Computed values

CaMg4Ge3 in P4/mmm, element: Ca / PBEsol, harmonic / one-dimensional root mean square displacement of calcium atoms at 298 K (PBEsol) 0.140 Å